Simulation summary

Calculations on MoIrO4 in P-42_1m with DFT (PBE) yield a modulus of rigidity of 90 GPa and a Young's modulus of 240 GPa.

Calculations on Cd2SiO4 in Fddd with r2SCAN+rVV10 yield a formation energy of -2.1 eV atom⁻¹.

With r2SCAN+D4, we obtain for TaSbO3 in C2/m a crystallographic density Dx of 6.77 g/cm^3 and a formation energy ΔEcp relative to the most competing phases of 140 meV atom⁻¹.

Calculations on LiNaSiO3 in Cc with r2SCAN meta-GGA yield a crystallographic density Dx of 2.64 g/cm^3, a formation energy ΔEcp relative to the most competing phases of 4 meV atom⁻¹ and a cohesion energy of 5.28 eV atom⁻¹.

With HSE06 hybrid DFT, we obtain for Sr2PaCmO6 in P2_1/c a theoretical minimum direct band gap of 4.67 eV.

With HSE06 hybrid DFT, we obtain for Nd3HO4 in Pmma (remark: 4f levels left out) a theoretical E_gap of 2.9 eV.

Calculations on Fe4Cu2Tl4O9 in P-1 with r2SCAN+rVV10 yield a net spin moment of 0.0 μB/atom.

Calculations on Na2GeB3 in R-3m with mBJ yield a mBJ-calculated energy gap Eg of 2.02 eV.